Calculated properties

At the transition-state theory on r²SCAN+rVV10 level, the reaction Si-H + HBr → Si-Br + H2 of one molecule with one Si-H bond in a-SiCN:H with 39 at.% H (modeled as Si₃₆N₂₂C₂₈H₅₄) (at one 1.5 Å Si–H bond selected for a low transition-state energy, attacked Si coordinated by 1 H, 2 N and 1 C, leaving H by 1 Si) (remark: not checked against measurements; the glass is a bond-switching model; may be several orders of magnitude too high; no tunnelling or back reaction) shows a log10 of the rate constant in s⁻¹ from the pre-reaction complex at 25 °C of -4.6 and a log10 of the reaction rate per bond in s⁻¹ at 25 °C, in equilibrium with the gas at 1 bar of -4.6.
At the ωB97M-V//r²SCAN+rVV10 level, the reaction N-H* + HfI4 → N-HfI3* + HI on β-Si₃N₄(0001) with 6.0 OH/nm² and 6.0 NH/nm² (surface cell area 1.50 nm²) (remark: r2SCAN+rVV10 missed its lab check on barriers; includes a surface proton's move; other bonds change too; the saddle may be that of another motion; the slab has a lower form) shows an energy barrier with respect to the adsorbed state of 2.64 eV.
At the r2SCAN meta-GGA level, Ru in P6₃/mmc (fully relaxed (0001)[11̄00] shear deformation) shows a ΔV/V_0 at shear strain γ = 17.5% of 1.5 %.
According to r²SCAN+rVV10, an originally bare m-HfO₂(1̄11) slab with 3.1 S atoms/nm² substituted on O sites (1.31 nm² supercell) has a mean net atomic charge (Bader) before modification, surface Hf that gains 1 added S neighbours of 2.69 e, a mean net atomic charge (Bader) after modification, surface Hf with 1 added S neighbors of 2.62 e, a starting mean length of the surviving Hf–O back bonds at surface Hf to which 1 added S will be bonded of 2.119 angstrom and an avg. Hf-O back bond length, modified surface, intact bonds, surface Hf with 1 added S of 2.102 angstrom.
According to r2SCAN meta-GGA, Sb at the Ga position (SbGa) in zinc blende GaP (neutral charge state) (remark: its structure depends on the supercell's size) has a minimum antimony–phosphorus separation r_min of 2.61 angstrom, a radial force constant of the shortest Sb–P pair of 6.5 eV/Å², a d(Sb–P) for the 2nd–4th nearest P atoms of 2.65 angstrom and a Sb–P stretching force constant for the 2nd to 4th nearest P atoms of 4.1 eV/Å².
At the transition-state theory on r²SCAN-D4//PBE0-D3(BJ) level, the gas-phase reaction Mo(Me-amd)3 + NH3 → Mo(NH2)(Me-amd)2 + HMe-amd (Me-amd: N,N'-dimethylacetamidinato) (remark: not checked against measurements; the saddle lies below the separated products; a ground state's spin is unsure; the reactants first form a complex; the barrier from the reactants' complex may be much higher) shows a log10 of the pseudo-first-order rate constant in s⁻¹ at 100 Pa of co-reactant and 200 °C of -2.1, a log10 of the pseudo-first-order rate constant in s⁻¹ at 100 Pa of co-reactant and 300 °C of -0.1 and a log10 of the pseudo-first-order rate constant in s⁻¹ at 100 Pa of co-reactant and 400 °C of 1.4.
At the one-shot HSE06 on r²SCAN+rVV10 orbitals and geometries level, a freestanding Hf₀.₅Zr₀.₅O₂ membrane with (1̄11) faces and 5 cation layers, derived from the monoclinic P21/c polymorph (alternating Hf and Zr planes, 1 HF adsorbed per 44 Å² cell on each surface) (remark: not checked against measurements) shows a specific surface energy (mean of both faces, relative to the crystal and free HF at 0 K) of 0.4 J m-2, an E_form from bulk monoclinic P21/c and free molecular HF at 0 K of 119.8 meV per cation and an E_ads per HF on the clean slab (negative if exothermic) of -1.772 eV.
According to HSE06 hybrid DFT, Ruᵢ diffusion in monoclinic ZrO₂ (path: the lowest for long-range travel along one line, charge +4) (remark: a rival form or path lies close; the supercell may bias an open shell's anisotropy; not checked against measurements) has a ΔP_min, lowest principal value of the transition-state elastic dipole tensor less the orientational average of the ground-state one (P > 0 for expansion) of 1.4 eV, a ΔP_2 (ΔP_1 ≤ ΔP_2 ≤ ΔP_3), principal values of the saddle-point elastic dipole minus the orientation-averaged ground-state dipole, positive = expansive of 12.8 eV and a max. principal value of the migration dipole tensor, transition state minus orientational average of the ground state (> 0 for expansion) of 17.3 eV.
At the HSE06 on r²SCAN geometries level, interstitial Co in a-SiCN:H with 39 at.% H (q = +2, midgap Fermi level, mean over the most stable site in each supercell) (remark: not checked against measurements; the glass is a bond-switching model; the glass settled further in some cells; this method may prefer other sites) shows an E_sol vs. isolated Co atom of -0.20 eV.
At the ωB97M-V//ωB97X-D3(BJ) level, the vapor-phase conversion of Al(CH₃)₂Cl and Zn(C₂H₅)₂ into Al(C₂H₅)(CH₃)₂ and Zn(C₂H₅)Cl by exchange of ligands (remark: not checked against measurements) shows a reaction enthalpy ΔH_r (298 K) of 11.2 kJ/mol, a Gibbs free energy change for the reaction at 100 °C and 1 bar of 11.3 kJ/mol, a Gibbs free energy change for the reaction at 200 °C and 1 bar of 11.3 kJ/mol, a Gibbs free energy change for the reaction at 300 °C and 1 bar of 11.3 kJ/mol and a Gibbs free energy change for the reaction at 400 °C and 1 bar of 11.4 kJ/mol.
At the r²SCAN+rVV10 level, the etch step CH3F(g) → CH3 (on 1 O) + F (on 2 Zn) (CH3F breaking its C-F bond) on bare wurtzite ZnO(10-10) (1.34 nm² cell) shows a zero-point energy correction to the barrier relative to the adsorbed reactant of -0.06 eV, a zero-point vibrational energy (ZPVE) contribution to the transition state energy relative to isolated reactants of -0.03 eV, a ΔE_ZPE of adsorption into the pre-reaction state of 0.03 eV and a ΔZPE_rxn (separated reactants → product) of 0.04 eV.
At the r²SCAN-D4/SMD//B3LYP-D4 level, the aqueous cleavage of the Si-O bond of Si(OH)-O at a bridgehead of the cage Si(OSiH2O)3SiH (a cluster model of SiO2) by acid hydrolysis with H3O⁺ (3 extra explicit H2O, [etchant] = 1 M, associative pathway) (remark: this method missed its lab check; the change with temperature is unreliable; probably too high, as the hydronium must stay beside the bond) shows a log10(k_Eyring/s⁻¹) per bond at 80 °C with 1 mol/L etchant of -2.0 and a log10(k_Eyring/s⁻¹) per bond at 160 °C with 1 mol/L etchant of -1.3.
At the r²SCAN+rVV10 level, the etch step (*O)3SiH + HF(g) + H2O(g) → (*O)3SiF + H2(g) + H2O(g) (HF replacing H, with H2O as the proton's relay) on α-cristobalite SiO2(101) with 4.9 Si-H per nm² (cell area 1.63 nm²) shows a calculated thin-slab E_gap incl. surface states after reaction and desorption of any volatile product of 7.35 eV.
At the CCSD(T)//ωB97X-D3(BJ) level, the dissociative attachment process e + VCl₃(SH) → Cl⁻ + VCl₂(SH) in the gas phase (remark: not checked against measurements; some of this molecule's thresholds have a large triples correction) shows a thermochemical threshold E_th(0 K) of -0.14 eV.
At the ωB97M-V//ωB97X-D3(BJ) level, gaseous VOBr2⁺ (singlet, cation of: dibromooxovanadium) shows a triplet energy relative to the singlet (without ZPE) of 0.47 eV.
According to r²SCAN ΔSCF on r²SCAN+rVV10 geometries, an N atom (bonded to 2 C and Hf) of intact adsorbed HfCp(NMe2)3 on bare (100)-oriented silicon surface with asymmetric dimers in a primitive (2×2) pattern (surface coverage 0.85 nm⁻²) (remark: its lab check passed, but had no case like this; partly dissociated, with a bond stretched by over 18%) has an E_B(N 1s) (adsorbate-free surface E_vac = 0, calibrated to one experimental line) of 403.32 eV.
According to r²SCAN on r²SCAN+rVV10 geometries, the 6-cation-layer free-standing (110) slab of α-PbO₂-structured TiO₂ (Pbcn) (pristine surface, indexed using lattice parameters 4.5, 5.5 and 4.9 Å) (remark: not checked against measurements; these methods wrongly put other TiO2 phases below rutile) has an energy with the rutile-structured bulk (P42/mnm) taken as zero of 195.2 meV per cation and a bulk energy difference ΔE (parent crystal minus P42/mnm rutile) of -19.5 meV per cation.
According to ωB97M-V//ωB97X-D3(BJ), the gas-phase dissociation MoO(NMe2)2⁻ → Mo(NMe2)2⁻ + O (remark: not checked against measurements) has a ΔE of dissociation at 0 K of 6.86 eV.
According to r2SCAN meta-GGA, an O atom (bonded to 2 Ga and 2 Zn at 1.87 to 2.15 Å) in a-GaZnO (Ga:Zn = 2:1) (quenched sample no. 1, free of defects) (remark: such values missed their lab check; a learned potential made the glass) has a ¹⁷O quadrupolar coupling constant C_Q of 2.06 MHz and a quadrupole asymmetry parameter η of 0.83.
At the ωB97X-D3(BJ) level, the silylation channel of the gas-phase AlH(CH₃)₂ + Si₂Cl₆ reaction leading to AlH(SiCl₃)(CH₃) + SiCl₃CH₃ shows an Al-Si distance (new bond, first product) of 2.44 angstrom, a BO_Mayer(Al–Si) of the new bond in product 1 of 0.82, a Hirshfeld charge of Al in the first product of 0.49 e, a new Si–C bond length in the second product of 1.84 angstrom, a Mayer bond order of the second product's new silicon–carbon bond of 1.18 and a charge on the silicon centre in the second product by Hirshfeld partitioning of 0.36 e.
At the RPBE level, Te solute at the Σ5(310)[001] STGB in fcc Cu (Γ = 1/0.81 atoms/nm²) (remark: only its sign in r2SCAN was checked against measurements) shows a free-surface minus interface segregation energy per solute atom (Rice-Wang, negative = embrittling), with the most stable site on either fracture surface of -1.81 eV.
According to RPBE on r²SCAN geometries, a recoil event initiated on the silicon sublattice of SiGe in F4̄3m (E_recoil = 22.6 eV, single run, T = 0 K, N = 144 atoms, CN = 4 (Ge), PKA direction [1 1 0.17], 28° off the PKA→Ge bond vector, impact parameter b = 0.5 Å to Si 3.9 Å ahead) (remark: not checked against measurements) has a stored energy E_stored of the displacement damage after structural relaxation of 2.60 eV.
According to r²SCAN+rVV10, tetragonal (P42/nmc) HfO₂ with uncompensated O vacancies on 1.56% of the O sites (Hf₃₂O₆₃ cell, energetically most favorable orientation of this phase when held to the polar phase's (111) plane at +2% equibiaxial strain) (remark: the tetragonal cell is distorted, and is tetragonal only on average) has an average Bader charge of Hf of 2.69 e and an average Bader charge of O of -1.37 e.
At the transition-state theory with Eckart tunneling on ωB97M-V//ωB97X-D3(BJ) (ωB97X-V for some structures) level, the gas-phase ligand exchange MoI4 + Si2H6 → MoHI3 + SiH3SiH2I (remark: not checked against measurements) shows a log10 of the reaction efficiency k/k_coll at 100 °C in the high-pressure limit of -15.1, a log10 of the reaction efficiency k/k_coll at 200 °C in the high-pressure limit of -13.0, a log10 of the reaction efficiency k/k_coll at 300 °C in the high-pressure limit of -11.5 and a log10 of the reaction efficiency k/k_coll at 400 °C in the high-pressure limit of -10.5.
At the LAK on r²SCAN geometries level, a Zn atom (bonded to 4 O; 3.98 Å from the defect) at an O vacancy (charge 0; the missing O was bonded to 4 In; nearest metals In at 1.7 Å, In at 1.9 Å, In at 2.4 Å, In at 2.7 Å and In at 3.6 Å) in amorphous In-Ga-Zn-O (In:Ga:Zn = 2:1:1) (remark: such values missed their lab check; a learned potential made the glass) shows a C_Q (e²qQ/h) of ⁶⁷Zn of 19.5 MHz.
According to r²SCAN+rVV10//rev-vdW-DF2, the reaction TiI2* → TiI* + I* on Si-terminated C54-TiSi2(111) (remark: this method puts whole depositions too far uphill) has a reaction energy E_rxn, non-interacting separate adsorbates of 0.15 eV.
At the ωB97M-V//ωB97X-D3(BJ) level, gaseous ScCl2(OiPr) (name: dichloro(isopropoxo)scandium) shows a positive-ion energy change on relaxing from the neutral's geometry of -0.75 eV and a ΔE_relax (anion, neutral geometry → anion geometry) of -0.26 eV.
According to ωB97M-V//ωB97X-D3(BJ), gaseous GeCl(NH3) (name: amminechlorogermanium) (remark: not checked against measurements) has an AIE of 6.23 eV.
At the rev-vdW-DF2 level, CCHCHCHCHC* → 2 CHCHC* on Si-terminated Mo₃Si(110) shows a C···C distance in the TS, breaking bond of 2.10 angstrom, a magnitude of the imaginary frequency at the transition state in the rigid-slab approximation of 335 cm⁻¹, a total net Bader charge of the adsorbed species in the TS geometry of -3.49 e and a ZPE difference between transition state and initial state of -0.05 eV.
According to r2SCAN meta-GGA, an O atom (bonded to 4 Zn; 2.74 Å from the defect) at interstitial H (charge -1; as a hydroxyl; nearest metals Zn at 2.3 Å, Zn at 2.3 Å, Zn at 2.6 Å, Zn at 2.7 Å and Zn at 2.9 Å) in a-InZnO (In:Zn = 1:5) (remark: not checked against measurements; a learned potential made the glass; it may ionize in a larger cell; metals trap two of the electrons, and in HSE06 such forms are almost never as stable as charge +1; without the cell's charged background, about 0.2 eV higher per unit of positive charge; with the core hole its sign may differ) has a ΔE_B(O 1s, initial state) with respect to the pristine-film O average of -0.27 eV and an O 1s BE shift (initial state only, same atom, defective minus pristine) of -0.29 eV.
According to r²SCAN-D4//PBE0-D3(BJ), the gas-phase reaction Ge(NMe2)2(OH)2 → Ge(NMe2)2(OH) + OH (remark: not checked against measurements) has a BDE at 298 K of 400.5 kJ/mol.
According to ωB97M-V//ωB97X-D3(BJ), the gas-phase dissociation Sn(dmamp)2⁺ → Sn(dmamp)⁺ + dmamp (dmamp: 1-dimethylamino-2-methyl-2-propoxo) (remark: not checked against measurements) has a ΔE of dissociation at 0 K of 2.67 eV.